Calculated properties

Within HISS, the nitrogen vacancy with added oxygen near the interface between Si2N2O and (001) silicon (0.2 Å into the Si from interface 1) (remark: one site in one model; one charge is only metastable; includes a wider rearrangement of the stack; the same calculation in HSE06 missed its lab check) is found to have an energy of the 0/-1 charge transition level above the valence-band maximum of silicon of 1.52 eV.
N2O adsorbed on Ru(0001) precovered with 5.9 CH3 per nm² (1.02 nm² cell) was studied in optB88-vdW//rev-vdW-DF2 (remark: the same calculation in rev-vdW-DF2 missed its lab check on clean surfaces; an adsorbed state may be short-lived), where its ΔE_ads relative to the clean surface (positive = weaker adsorption) equals -0.10 eV.
Within GGA-PBEsol, diffusion of the pair of substitutional Cl and a vacancy on Ir sites in bulk CsCl-type IrAl (remark: not checked against measurements) is found to have an energy barrier for migration of 4.72 eV.
An O atom (bonded to 1 In and 2 Ga; 2.43 Å from the defect) at an O vacancy with one H 2.3 Å away (charge -1; as H on metal; the missing O was bonded to 2 In and 2 Ga; the metals nearest to the vacant site are In at 1.8 Å, Ga at 2.2 Å, In at 2.4 Å, Ga at 2.4 Å and In at 2.8 Å) in amorphous indium gallium zinc oxide with an atomic ratio of In:Ga:Zn = 3:2:1 was studied in r²SCAN (remark: such values missed their lab check; a learned potential made the glass; metals trap two of the electrons, and in HSE06 such forms are almost never as stable as charge +1), where its nuclear quadrupole coupling constant C_Q of ¹⁷O equals 4.44 MHz and its quadrupolar asymmetry equals 0.32.
The reaction Si-CH3 + CH3OH → Si-OCH3 + CH4 of one molecule with one Si-CH3 bond in a-SiC:H with 42 at.% H (modeled as Si40C44H60) (at one 1.88 Å bond picked as typical, with the attacked Si bonded to 4 C, and the leaving C to 3 H and 1 Si at angles of 106°, 108° and 120° to the bond) was studied in PBE0-D3(BJ) on r2SCAN+rVV10 geometries (remark: barely checked against measurements; the glass is a bond-switching model; probably about 0.2 eV too low, to judge by coupled cluster on molecules), where its TS energy (relative to the isolated molecule and bare glass) equals 2.34 eV and its Ea (from the molecule's lowest state next to the bond) equals 2.03 eV.
Within r2SCAN molecular dynamics, the selenium recoil atom in tungsten diselenide (2H polytype, bonded to 3 W, 168-atom cell at 0 K, at r2SCAN+rVV10's lattice, kicked about 3° off [11-20], 47° from pointing at a bonded neighbour, on a line that passes 0.2 Å from the Se atom 3.3 Å ahead, one trajectory after a recoil of 29.7 eV) is found to have a PE at 695.14 fs, referenced to the perfect lattice of 16.01 eV and a PE at 1037.85 fs, referenced to the perfect lattice of 13.35 eV.
polar orthorhombic (Pca21) Hf0.75Zr0.25O2 with Si on 3.12% of the cation sites (stress-free, one quasi-random Hf23Zr8SiO64 cell) was studied in LDA (remark: not checked against measurements), where its arithmetic mean of the Voigt and Reuss bulk moduli equals 221 GPa and its shear modulus (Voigt–Reuss–Hill average) equals 109 GPa.
Within HSE, V_O + N near the interface of amorphous SiO2 on beta-Ga2O3(-201) (1.0 Å into the β-Ga2O3 from interface 1) (remark: one site in one model; this method missed its lab check) is found to have an isotropic N-14 hyperfine coupling constant of the atom with the largest spin density, charge state +4 of 13.1 MHz.
A surface O atom (bonded to H and Al, and to Si of the adsorbate; donating an H bond to O; 0.1 Å below the adsorbate-free surface's top heavy atom) beside reacted SiMe3Cl (split into C3H9Si (on O) and Cl (on Al)) on hydroxylated (0001)-oriented α-Al2O3 slab with 5.1 singly coordinated and 5.1 bridging OH groups per nm² (coverage 0.73 per nm²) was studied in HSE06 ΔSCF on r2SCAN+rVV10 geometries (remark: its lab check passed, but had no case like this; other products may be lower), where its BE(O 1s) relative to E_vac of the surface prior to adsorption (single-line experimental calibration) equals 539.34 eV and its ΔEB(O 1s) relative to the substrate line equals 2.85 eV.
Within r2SCAN on HSE06 geometries, a fluorine atom occupying an oxygen lattice site next to an aluminum atom occupying a hafnium lattice site in HZO (Pc, monoclinic) (polar orthorhombic phase, Hf and Zr in alternate (001) planes, charge +1, spin 1/2, on the O site with 2 Hf and 1 Zr at a mean 2.11 Å, about C1 symmetry, nucleus: Al with 5 O at 1.84 to 1.96 Å, part of the defect, 1.96 Å from the atom with the most spin) (remark: a lower, rearranged state exists) is found to have a Voronoi spin population of the atom of -0.009 electrons.
Within rev-vdW-DF2, H adsorbed on the Al/Rh-terminated (110) surface of RhAl with 13.8 preadsorbed F atoms per nm² (1.01 nm² cell) (remark: the surface itself rearranges; an adsorbed state may be short-lived; the layer has a lower arrangement that the search missed; may include a further rebuilding of the surface; the layer is metastable) is found to have a shortest H-Rh distance (adsorbate H, surface Rh) of 1.72 Å and a shortest H-Al distance (adsorbate H, surface Al) of 1.87 Å.
Within TASK on r2SCAN+rVV10 geometries, 2H-MoS2:F (P63/mmc, 6.25% S-site substitution, [F] = 2.3×10²¹ cm⁻³) (bulk layered crystal, periodic array of neutral dopants, at the undoped r2SCAN+rVV10 lattice, site symmetry m, no spin-orbit coupling) (remark: not checked against measurements; another form is close in energy, and other methods may prefer it) is found to have a theoretical first moment of the lowest majority-spin in-gap impurity band above the VBM of 0.28 eV, a theoretical minimum energy of the lowest spin-majority impurity band in the band gap, measured from the valence band maximum of 0.16 eV, a theoretical upper band edge of the lowest majority-channel dopant band within the bandgap, referenced to the VBM of 0.44 eV, an occupied fraction of the lowest majority-spin defect band in the energy gap of 100 %, a F site-projected fraction of the lowest majority-channel impurity band in the gap of 6 % and a share on F's neighbours of the lowest majority-spin impurity band in the gap of 76 %.